Calculated properties

With DFT-PBEsol, we obtain for PtAl7 in P-1 a Debye temperature Θ$_D$ from the average sound velocity of 415.6 K.
Calculations on Sc$_2$O$_2$Se in #164 with DFT (r2SCAN) yield a Debye temperature Θ$_D$ from the average sound velocity of 553.0 K.
Calculations on MgZn$_2$P$_2$ in #164 with hybrid DFT (HSE06) yield a Debye temperature Θ$_D$ from the average sound velocity of 406.7 K.
With DFT-PBEsol, we obtain for MoCoAl$_2$ in #123 (remark: not the ground state; doubtful) a Debye temperature Θ$_D$ from the average sound velocity of 487.9 K.
Calculations on TaCuAl$_2$ in #123 with DFT (r2SCAN) yield a Debye temperature Θ$_D$ from the average sound velocity of 456.8 K.
With PET-OMAD-S (machine-learned potential), we obtain for Al$_5$N$_4$P in #44 a Debye temperature Θ$_D$ from the average sound velocity of 781.6 K.
Calculations on Ca$_2$PtSe in #166 with DFT-PBEsol yield a Debye temperature Θ$_D$ from the average sound velocity of 244.8 K.
Calculations on NiAu$_2$Zn in #123 with DFT-PBEsol yield a Debye temperature Θ$_D$ from the average sound velocity of 258.8 K.
With DFT-PBEsol, we obtain for Y$_2$W$_2$Se$_9$ in #2 a Debye temperature Θ$_D$ from the average sound velocity of 193.0 K.
Calculations on HfTiSe4 in Pmn21 with DFT-PBEsol yield a Debye temperature Θ$_D$ from the average sound velocity of 250.8 K.
Calculations on K$_2$HfF$_4$BrCl in #8 with PET-MAD-S 1.6 (machine-learned potential) yield a Debye temperature Θ$_D$ from the average sound velocity of 211.1 K.
Calculations on HgZn$_2$S$_3$ in #160 with DFT (LDA) yield a Debye temperature Θ$_D$ from the average sound velocity of 254.7 K.
Calculations on BaGa$_2$Se$_2$Te$_2$ in #66 with DFT-PBEsol yield a Debye temperature Θ$_D$ from the average sound velocity of 181.5 K.
With DFT-PBEsol, we obtain for RbNaCdTe2 in I-4m2 a Debye temperature Θ$_D$ from the average sound velocity of 137.5 K.
Calculations on MgZn$_4$SSe$_4$ in #119 with DFT-PBEsol yield a Debye temperature Θ$_D$ from the average sound velocity of 274.6 K.
Calculations on SnMoTe$_4$ in #8 with DFT (LDA) yield a Debye temperature Θ$_D$ from the average sound velocity of 166.8 K.